Q: What does HSE06 give for the (H_i + Mg_Al) complex in wurtzite aluminium nitride (charge +1, spin 1/2, about Cs symmetry, nucleus: Al with 4 N at 1.89 Å, 2.9 Å from the atom with the most spin) (remark: rough, as it's sensitive to the k-mesh; the isotropic part lacks core polarization)?
A: The smallest-magnitude principal value of the ²⁷Al hyperfine tensor is 7.46 MHz, the aluminum-27 A-tensor principal value ranked second by magnitude is 7.50 MHz and the ²⁷Al principal hyperfine constant A_ii (largest in magnitude) is 8.81 MHz.

Task: estimate the PBEsol result for rhombohedral germanium(II) telluride (R3m, no. 160) (polar rhombohedral structure, in uniaxial strain normal to (10-10), lateral lattice held) (remark: not checked against measurements; the functionals may not fail in the same way; the crystal gives way abruptly).
Answer: uniaxial-strain ideal strength σ_ideal at the first Cauchy stress maximum 1.24 GPa and nominal tensile strain at the stress maximum 1.65 %